DFT results

| formula | symmetry | system | theory | remark | result |
|---|---|---|---|---|---|
| ZnAgY4 | P4/mmm | - | DFT (PBEsol) | - | DOS near E_F (about ±0.2 eV) 1.418 states/eV per atom; G_Hill 28.96 GPa; E_VRH 73.90 GPa; stiffness matrix element C11 82.11 GPa; stiffness matrix element C12 41.85 GPa; stiffness matrix element C13 41.37 GPa |
| Hf5Ge3 | P63/mcm | substitutional Nb on the Hf site (Nb_Hf) (8-fold site), 1 in 20 | r2SCAN meta-GGA | - | ΔE_sub -0.04 eV |
| CuGaSi2O6 | R3 | - | HSE06 hybrid DFT | doubtful | calculated max. energy gap near E_F 2.432 eV |
| InTeS2 | R-3m | (10-10) surface, 10.9 Å film | r²SCAN+D3(BJ) | - | DOS near E_F (about ±0.2 eV) 0.158 states/eV per atom |
| PtAuCuIn | I-4m2 | (100) surface, 6.0 Å film | r²SCAN+SOC | - | workfunction 4.51 eV |
| Zn5CdS5Se | Cm | neutral S interstitial (S_i), 36-atom cell | TASK | - | calculated max. energy gap near E_F 2.808 eV; calculated energy of the lowest unoccupied state relative to the highest occupied state 2.808 eV |
| SnPd2Sc2 | P4/mbm | (100) facet, 15.0 Å film | r²SCAN+SOC | - | workfunction 3.45 eV |
| LuLiRb2Cl6 | Fm-3m | neutral Lu vacancy defect (v_Lu), 40-atom cell | DFT (PBEsol) | - | total magnetization of the cell 1 Bohr magnetons; max. atomic spin moment m_s 0.202 Bohr magnetons |
| NbTi2 | - | (001) slab, about 13 Å thick, with Hf for the outermost Ti | DFT-LDA | - | workfunction 3.62 eV |
| Mn3N2 | - | (101) slab, about 11 Å thick, with Cd for the outermost Mn | vdW-DF-C09 | - | DOS near E_F (about ±0.2 eV) 0.690 states/eV per atom; DOS spin polarization near E_F -24.73 %; max. atomic spin moment m_s 2.616 Bohr magnetons |
| Cu3Pt4 | R3 | substitutional Pd on the Pt site (Pd_Pt) (site 1 of 2), 1 in 16 | r2SCAN meta-GGA | - | unit-cell parameter a 7.130 Å; c-axis lattice parameter 6.592 Å; average distance from the dopant site to its 12 nearest neighbors 2.699 Å; relative variation of the volume per atom -0.124 % |
| Nb3CN2 | R32 | Sb substituting for Nb (site 1 of 2), 1 in 24 | MVS | - | DOS near E_F (about ±0.4 eV) 0.353 states/eV per atom |